1. cubic NaCl(100)/tetragonal InGaP2(100) [zincblende (110)] stack, lattice match 2: r2SCAN+rVV10 with HSE06 band edges valence-band edge of NaCl above that of InGaP2 -3.47 eV, conduction-band edge of NaCl above that of InGaP2 1.44 eV
2. F-43m ZnS(110) on Fm-3m Mg2Ge(110): r2SCAN+rVV10 with HSE06 band edges valence-band edge of ZnS above that of Mg2Ge -2.15 eV, conduction-band edge of ZnS above that of Mg2Ge 0.835 eV
3. cubic BaTe(100)/tetragonal Ba4As2O(001) stack: r2SCAN+rVV10 with HSE06 band edges valence-band edge of BaTe above that of Ba4As2O -0.726 eV, conduction-band edge of BaTe above that of Ba4As2O 0.186 eV
4. cubic ZnSe(110)/orthorhombic AlGaN2(100) [wurtzite (11-20)] stack: r2SCAN+rVV10 with HSE06 band edges valence-band edge of ZnSe above that of AlGaN2 0.677 eV, conduction-band edge of ZnSe above that of AlGaN2 -1.37 eV
5. hexagonal ZnO(10-10)/wurtz-stannite Cu2HgSiS4(110) stack: r2SCAN+rVV10 with HSE06 band edges valence-band edge of ZnO above that of Cu2HgSiS4 -1.36 eV, conduction-band edge of ZnO above that of Cu2HgSiS4 -0.482 eV
6. cubic BaSnO3(100)/tetragonal Ba2SnO4(001) stack: r2SCAN+rVV10 with HSE06 band edges valence-band edge of BaSnO3 above that of Ba2SnO4 -0.133 eV, conduction-band edge of BaSnO3 above that of Ba2SnO4 -1.97 eV
7. cubic BaF2(110)/rhombohedral RbTbS2(10-14) stack: r2SCAN+rVV10 with HSE06 band edges (remark: 4f levels left out) valence-band edge of BaF2 above that of RbTbS2 -4.30 eV, conduction-band edge of BaF2 above that of RbTbS2 1.41 eV
8. cubic AlP(110)/cubic Cu3NbS4(110) stack: r2SCAN+rVV10 with HSE06 band edges valence-band edge of AlP above that of Cu3NbS4 0.412 eV, conduction-band edge of AlP above that of Cu3NbS4 0.0991 eV
9. I41/a CaWO4(101) on C2/c LaNbO4(110): r2SCAN+rVV10 with HSE06 band edges valence-band edge of CaWO4 above that of LaNbO4 -0.978 eV, conduction-band edge of CaWO4 above that of LaNbO4 -0.658 eV
10. cubic KMgF3(100)/orthorhombic CaZrO3(010) stack: r2SCAN+rVV10 with HSE06 band edges valence-band edge of KMgF3 above that of CaZrO3 -3.36 eV, conduction-band edge of KMgF3 above that of CaZrO3 0.806 eV
11. Fm-3m SrCl2(111) on Fm-3m Mg2Sn(111): r2SCAN+rVV10 with HSE06 band edges valence-band edge of SrCl2 above that of Mg2Sn -5.44 eV, conduction-band edge of SrCl2 above that of Mg2Sn 1.16 eV
12. hexagonal InGaO3(11-20)/tetragonal Cu2CdGeSe4(001) stack: r2SCAN+rVV10 with HSE06 band edges valence-band edge of InGaO3 above that of Cu2CdGeSe4 -1.99 eV, conduction-band edge of InGaO3 above that of Cu2CdGeSe4 0.476 eV
13. orthorhombic Mg2SiO4(010)/rhombohedral InGaZnO4(11-20) stack: r2SCAN+rVV10 with HSE06 band edges valence-band edge of Mg2SiO4 above that of InGaZnO4 -0.886 eV, conduction-band edge of Mg2SiO4 above that of InGaZnO4 2.91 eV
14. TiO2(100) (P4_2/mnm)/orthorhombic BaGeO3(001) stack: r2SCAN+rVV10 with HSE06 band edges valence-band edge of TiO2 above that of BaGeO3 1.47 eV, conduction-band edge of TiO2 above that of BaGeO3 -0.657 eV
15. trigonal La2O3(0001)/monazite-type LaVO4(010) stack: r2SCAN+rVV10 with HSE06 band edges valence-band edge of La2O3 above that of LaVO4 1.12 eV, conduction-band edge of La2O3 above that of LaVO4 1.28 eV
16. tetragonal SnO(001)/orthorhombic SrHfO3(010) stack: r2SCAN+rVV10 with HSE06 band edges valence-band edge of SnO above that of SrHfO3 2.43 eV, conduction-band edge of SnO above that of SrHfO3 -3.07 eV